Calculated properties

[PBEsol ΔSCF on r2SCAN+rVV10 geometries] clean In₀.₅Ga₀.₅As(110), surface Ga atom (bonded to 3 As, and to O of the adsorbate; 0.6 Å below the adsorbate-free surface's top heavy atom) beside intact adsorbed H2O2, coverage 0.69 per nm² (remark: its lab check passed, but had no case like this; the alloy is an ordered stand-in; its calibration, in a metal, may not carry over; at best metastable, as a reacted form is lower): Ga 2p3/2 core ionization energy (relative to the vacuum level of the surface with no adsorbate, calibrated using one experimental peak) = 1121.76 eV
[HSE06 ΔSCF on r2SCAN+rVV10 geometries] bare (010)-oriented β-Ga₂O₃ surface, surface Ga atom (bonded to 3 O, and to N of the adsorbate; level with the adsorbate-free surface's top heavy atom; one of 2 alike) beside the adsorbed product of the step Hf(NMe2)4 → Hf(NMe2)3* + NMe2*, coverage 0.73 per nm² (remark: its lab check passed, but had no case like this; the surface is metastable, as it has a lower form; its calibration, in a metal, may not carry over; the product may have lower forms): Ga 2p3/2 core ionization energy (relative to the vacuum level of the surface with no adsorbate, calibrated using one experimental peak) = 1122.83 eV
[r2SCAN ΔSCF on r2SCAN+rVV10 geometries] clean GaAs(110), Ga atom (bonded to 3 C, and to As of the surface) of intact adsorbed GaMe3, coverage 0.74 per nm² (remark: its lab check passed, but had no case like this; its calibration, in a metal, may not carry over; at best metastable, as a reacted form is lower): Ga 2p3/2 core ionization energy (relative to the vacuum level of the surface with no adsorbate, calibrated using one experimental peak) = 1121.02 eV
[PBEsol ΔSCF on r2SCAN+rVV10 geometries] bare Pnma-NiSi(010) (shortest cell edge along b), Ga atom (bonded to 3 Cl, and to Si of the surface) of intact adsorbed GaCl3, coverage 0.89 per nm² (remark: its lab check passed, but had no case like this; the thin slab distorts; the surface is metastable, as it has a lower form; partly dissociated, with a bond stretched by over 18%; its calibration, in a metal, may not carry over; at best metastable, as a reacted form is lower): Ga 2p3/2 core-level binding energy relative to EF (calibrated against one experimental peak) = 1117.31 eV
[PBEsol ΔSCF on r2SCAN+rVV10 geometries] clean GaN(10-10), surface Ga atom (bonded to H and 3 N; 0.2 Å above the adsorbate-free surface's top heavy atom) beside the adsorbed product of the step H2 → H* + H* (H2 dissociates at a bond to H), coverage 1.01 per nm² (remark: its lab check passed, but had no case like this; its calibration, in a metal, may not carry over; the product may have lower forms): Ga 2p3/2 core ionization energy (relative to the vacuum level of the surface with no adsorbate, calibrated using one experimental peak) = 1121.75 eV
[r2SCAN ΔSCF on r2SCAN+rVV10 geometries] (101) face of alpha-cristobalite SiO₂ carrying 4.9 hydroxyls per square nanometre as single silanols, Ga atom (in C2H4Ga; bonded to 2 C, and to 2 O of the surface) of the adsorbed product of the step O-GaEt2* → O-Ga(CH2CH2)* + C2H6 (earlier: GaEt3 binds at O-H and loses Et as C2H6), coverage 0.61 per nm² (remark: its lab check passed, but had no case like this; its calibration, in a metal, may not carry over; the product may have lower forms): Ga 2p3/2 core ionization energy (relative to the vacuum level of the surface with no adsorbate, calibrated using one experimental peak) = 1123.14 eV
[HSE06 ΔSCF on r2SCAN+rVV10 geometries] am-InGaZnO₄ with a surface OH concentration of 6.9 per nm², surface Ga atom (bonded to 4 O, and to O of the adsorbate; 2.2 Å below the adsorbate-free surface's top heavy atom) beside the adsorbed product of the step O-HfCl3* + H2O → O-HfCl2(OH)* + HCl (earlier: HfCl4 binds at O-H and loses Cl as HCl), coverage 0.86 per nm² (remark: its lab check passed, but had no case like this; one small patch, and a learned potential made the glass; the surface is metastable, as it has a lower form; its calibration, in a metal, may not carry over; the product may have lower forms): Ga 2p3/2 core ionization energy (relative to the vacuum level of the surface with no adsorbate, calibrated using one experimental peak) = 1122.09 eV
[PBEsol ΔSCF on r2SCAN+rVV10 geometries] hydroxylated wurtzite ZnO(0001), with 5.6 bridging OH per nm², Ga atom (in Cl2Ga; bonded to 2 Cl, and to 2 O of the surface) of the adsorbed product of the step O-H* + GaCl3 → O-GaCl2* + HCl, coverage 0.92 per nm² (remark: its lab check passed, but had no case like this; the slab has an unscreened polarization field; the slab's own field lowers the top's lines by roughly 0.2 eV against the substrate's; its calibration, in a metal, may not carry over; the product may have lower forms): Ga 2p3/2 core ionization energy (relative to the vacuum level of the surface with no adsorbate, calibrated using one experimental peak) = 1120.93 eV